formula & space group & case & theory & remark & result \\
\hline
CW & P-6m2 & freestanding 0.85-nm-diameter nanowire oriented along the [2-1-10] direction, 16 atoms/cell, cell formula W8C8 & r2SCAN & - & share of the bulk's bonds lost in the ideal cut (bonds of up to 2.64 Å) 25 %; share of undercoordinated atoms in the ideal cut 62 % \\
SiMe3(OEt) adsorbed on Si(100)-(2×1), with one H on each dimer atom & - & associative (non-dissociative) adsorption at 0.85 nm⁻² & RPBE-D3//r2SCAN+rVV10 & not checked against measurements & adsorption energy (negative if bound) -0.40 eV \\